DFT results

compound; space group; method; remark; magnetic moment [μB/atom]; measured
K2LiCuF4; P4/mmm; r2SCAN meta-GGA; -; 0.00; -
Tm2Si2O7; C2/m; r2SCAN meta-GGA; 4f moments left out; 0.00; -
TmCuSi; P63/mmc; r2SCAN meta-GGA; 4f moments left out; 0.00; saturation moment per atom 2.03 μB (Ni2In type)
LiBr·H2O; Amm2; r2SCAN meta-GGA; -; 0.00; -
La3Rh2Cu2Zn4; Immm; r2SCAN meta-GGA; -; 0.00; -
MgGa2Te4; R-3m; vdW-DF3-opt2; -; 0.00; -
KPtGe3; I4mm; r²SCAN+rVV10; -; 0.00; -
LaTiSbO6; P312; r²SCAN+rVV10; -; 0.00; -